Calculated properties

La2In3Sn3 in P4mm was studied in r2SCAN, from the optical spectrum, where its Drude plasma frequency equals 4.50 eV.
Within r2SCAN+rVV10, from the optical spectrum, Nb4NiGe in P4/mcc is found to have a Drude plasma frequency of 2.55 eV.